First-principles data

- VNi6Ge [P4/mmm], (112) surface, no spin: DFT (r2SCAN) E_vac − EF 5.0 eV
- (100) Co4Mg9Y11 surface [No. 65]: DFT (r2SCAN) E_vac − EF 3.1 eV
- (10-12) Zr5N4 surface [No. 164]: DFT (r2SCAN) E_vac − EF 2.8 eV
- (10-11) Mo6NaSe8 surface [No. 148]: DFT (r2SCAN) E_vac − EF 4.7 eV
- (100) ordered W0.8Mo0.2 surface [No. 87]: DFT (r2SCAN) E_vac − EF 4.0 eV
- (30-31) Hg2Pd3K surface [No. 191]: DFT (r2SCAN) E_vac − EF 3.7 eV
- (211) B2 ZnAu surface: DFT (r2SCAN) E_vac − EF 4.7 eV
- ZrGe2 [Cmcm], (021) surface: DFT (PBEsol) E_vac − EF 4.6 eV
- (10-11) In2Yb surface [No. 194]: r2SCAN+rVV10 E_vac − EF 4.1 eV
- (112) Cu5Si2 surface [No. 12]: DFT (r2SCAN) E_vac − EF 4.8 eV
- (101) GaAu8K4 surface [No. 12]: DFT (r2SCAN) E_vac − EF 3.3 eV
- (01-13) Co4Fe3Ge2 surface [No. 164]: RPBE E_vac − EF 4.6 eV
- (102) PdRh3 surface [No. 123]: DFT (r2SCAN) E_vac − EF 5.2 eV
- (331) CdNa surface [No. 227]: DFT (r2SCAN) E_vac − EF 2.8 eV
- Sc6Cu2O [P21/c], (10-4) surface: DFT (r2SCAN) E_vac − EF 3.7 eV
- Y4As3 [R-3m], (0001) surface: DFT (r2SCAN) E_vac − EF 3.3 eV